Formula  Symmetry  Theory  Remark  net spin moment [μ_B/atom]
Zn₄Cr₃Mo(P₂O₇)₄  P1  r2SCAN+U  the magnetic order is undecided  0.2
Tc₃Si  P4/mmm  DFT-r2SCAN  -  0.0
Y17Bi6AlO36  P1  r2SCANh  -  0.0
LaYO2  R-3m  DFT-r2SCAN  -  0.0
KSbCl₄  P2/c  vdW-DF3-opt2  -  0.0
Mg2NbN3  C2/m  DFT-HSE06  -  0.0
Ba₃Bi₄O₁₂  Im-3m  DFT-r2SCAN  -  0.0
germanium diarsenide (GeAs₂)  Pbam  r2SCAN+D4  -  0.0
SrCrReO₆  P312  DFT-r2SCAN  -  0.0
CrNi5  C2/m  r2SCAN+rVV10  the magnetic order is undecided  0.0
CaSnF6  Fm-3m  r2SCAN+rVV10  -  0.0
V₆MnGe  Pm-3  DFT-r2SCAN  -  0.0